Calculated properties

compound	symmetry	case	theory	remark	result
amorphous ternary oxide containing indium and gallium in a mole ratio of 3 to 1	-	O atom (bonded to 4 In at 2.15 to 2.36 Å), quenched structure 3, no defects	LAK on r2SCAN geometries	such values missed their lab check; a learned potential made the glass	C_Q(¹⁷O) 2.71 MHz
Σ9 (221)[1-10] symmetric tilt grain boundary in fluorite NiSi2	-	-	PBEsol + Landauer transport	the same calculation in r2SCAN missed its lab check on pure metals' clean boundaries	AR 2.34 fΩ m²; average probability of electron reflection 58.5 %; Landauer conductance per unit cross-sectional area 0.2501 ×10¹⁵ S/m²
a free-standing (-201) film of 6 cation layers cut from β (C2/m) Ga2O3	-	indexed on a 12.2 × 3.0 × 5.8 Å cell, 2×1 cell, with 4 H2O taken up on each face per 45 Å² cell	r2SCAN+rVV10	not checked against measurements	cation interlayer relaxation Δd_1,2 vs. bulk (counted from the surface inward, top and bottom averaged) 2.2 %; cation interlayer relaxation Δd_2,3 vs. bulk (counted from the surface inward, top and bottom averaged) -1.0 %; cation interlayer relaxation Δd_3,4 vs. bulk (counted from the surface inward, top and bottom averaged) 0.9 %
wurtzite GaN with Ca on 8.33% of the cation sites and Ta on 4.17% of the cation sites	-	stress-free, one quasi-random Ga42Ca4Ta2N48 cell	r2SCAN+rVV10	not checked against measurements	static k value perpendicular to the c-axis at fixed strain 10.21; clamped static relative permittivity along the c axis 11.36
gas-phase reaction Sn(allyl)Me3 → SnMe3 + allyl	-	-	a collision-limit estimate on ωB97M(2)//PBE0-D3(BJ)	not checked against measurements	upper-bound log10 k(p→∞) at 200 °C, with k in s⁻¹ -7.6; upper-bound log10 k(p→∞) at 300 °C, with k in s⁻¹ -3.0; upper-bound log10 k(p→∞) at 400 °C, with k in s⁻¹ 0.2
HF + Si(OH)₃(OSi(OH)₃) → SiF(OH)₃ + Si(OH)₄ (in water)	-	non-ionized species at 1 mol·L⁻¹ in pure water, solvent not modeled explicitly	ωB97M-V/C-PCM//B3LYP-D4	checked against only a few measurements	reaction Gibbs energy Δ_rG at 25 °C -30.8 kJ mol⁻¹
tetragonal Al₃Zr	I4/mmm	Al-site Ti (Ti(Al)), Al site (4e) in the ZrAl3-type structure	r2SCAN	not checked against measurements	relative formation energy of Ti (most stable site = 0) under extreme Al-rich conditions, at which a native defect forms at no energy cost 2.98 eV; relative formation energy of Ti (most stable site = 0) under extreme Zr-rich conditions, at which a native defect forms at no energy cost 0.00 eV; formation energy relative to the most stable Ti site, at the midpoint of the chemical potential range 1.11 eV
m-HfO₂(001) on a-SiO₂	-	O atom (bonded to 2 Si at 1.60 to 1.61 Å with an angle of 142°; 6.7 Å into the amorphous SiO2 from the interface) in a stack	HSE06 ΔSCF	atoms' shifts narrowly missed their lab check; one small model of the interface; includes this model's interface dipole	O 1s photoemission peak shift on the binding-energy scale, measured from the mean position inside the monoclinic-phase HfO₂ 1.77 eV